First-principles data

compound & system & functional & remark & result \\
\hline
β-Si3N4(10-10) with 4.5 NH2 and 4.5 NH per nm² & etch step (*N)3Si(NH2) + HF(g) + HF(g) → (*N)3SiF + HF(g) + NH3(g) (HF replacing NH2, with a second HF as the proton's relay), 1.32 nm² cell & HSE06-D3(BJ)//r2SCAN+rVV10 with a ωB97M-V cluster correction & not checked against measurements; a proton is already shared or passed in the adsorbed state & co-adsorption energy of both molecules before reaction (negative if bound) -1.74 eV \\
α-cristobalite SiO$_{2}$(101) with 4.9 NH$_{2}$ per nm² & etch step (*O)3Si(NH2) + HF(g) + HF(g) → (*O)3SiF + HF(g) + NH3(g) (HF replacing NH2, with a second HF as the proton's relay), in-plane cell area of 1.63 nm² & RPBE//r2SCAN+rVV10 & not checked against measurements; the surface is metastable, as it has a lower form & co-adsorption energy of both molecules before reaction (negative if bound) -0.87 eV; reaction energy (from the separated reactants to the separated products) -0.78 eV; reaction energy (from the separated reactants to the separated products, at the best site found) -0.91 eV; reaction energy (from the separated reactants to the adsorbed products, before desorption) -1.11 eV; desorption energy of both gaseous products 0.33 eV \\
amorphous Si$_{2}$N$_{2}$O surface bearing 1.7 NH$_{2}$ groups, 3.4 OH groups and 3.4 NH groups per square nanometer & etch step (*N)(*O)2Si(OH) + H2O(g) + H2O(g) → (*N)(*O)Si(OH)2 + *OH + H2O(g) (H2O breaking the Si-O back bond, with a second H2O as the proton's relay), scission of the 1.63 Å bond at the Si with starting bonds Si-O 1.62, 1.63, 1.63 Å and Si-N 1.71 Å, in-plane cell area 1.18 nm² & r2SCAN+rVV10 & not checked against measurements; one patch of a glass that a learned potential made; one site of one small amorphous model; the surface is metastable, as it has a lower form & co-adsorption energy of both molecules before reaction (negative if bound) -1.61 eV; reaction energy (from the separated reactants to the separated products, at the best site found) -0.34 eV \\
SH/H-terminated Ge(100)-(2×1), one SH and one H per dimer, with the SH groups all on one side of the row & etch step (*Ge)2(*GeH)Ge(SH) + HF(g) + H2O(g) → (*Ge)2GeF(SH) + *GeH2 + H2O(g) (HF breaking the Ge-Ge dimer bond, with H2O as the proton's relay), starting bond lengths at the Ge site: S 2.26, Ge 2.45, Ge 2.46, Ge 2.50 Å, 1.28 nm² cell & ωB97M-V//r2SCAN+rVV10 & not checked against measurements & co-adsorption energy of both molecules before reaction (negative if bound) -1.06 eV; reaction energy (from the separated reactants to the separated products) -0.46 eV; reaction energy (from the separated reactants to the adsorbed products, before desorption) -0.83 eV; desorption energy of the gaseous product 0.36 eV \\